Simulation summary

Li2GaAlS4 (I-4), window: 150 450 / HSE06 hybrid DFT / HSE06 phonon frequency ω of the strongest Raman-active mode with 150 < ω < 450 cm⁻¹: 284 cm-1 / Raman scattering efficiency of the strongest peak in the 150–450 cm⁻¹ range (HSE06): 260.1 10⁻⁹ per cm and steradian / HSE06-calculated total Raman efficiency S<sub>tot</sub> in the 150–450 cm⁻¹ window without LO lines: 445.2 10⁻⁹ per cm and steradian / area of the dominant Raman band in the 150–450 cm⁻¹ window normalised to the whole-spectrum area, from the HSE06 hybrid functional: 54 % / highest zone-centre vibrational wavenumber from HSE06, excluding the LO shift: 440 cm-1
orthorhombic CuCrO<sub>4</sub> (Cmcm) / r²SCAN+U / formation energy from the elements: -1.36 eV per atom